Calculated properties

Task: estimate the r2SCAN result for V16ON (space group Cmmm).
Answer: heat of formation -0.47 eV per atom

Q: What does Stillinger-Weber (force field) give for ordered Cd₀.₈Hg₀.₂Te₀.₂S₀.₂Se₀.₆ (space group Pm)?
A: The compression modulus is 52 GPa.

Task: estimate the r2SCAN result for Rb1 S1 Se2 Sn1 (space group P1̄).
Answer: cell length a 6.925 Å, lattice parameter b 7.322 Å and cell parameter along the c axis 7.917 Å

Q: What does SOGGA give for the (110) facet of Al1 Co2 W1 (space group P4/mmm) (5.7 Å thin film) (remark: doubtful: it includes the strain energy of another functional's geometry)?
A: The surface energy is 3.20 J/m².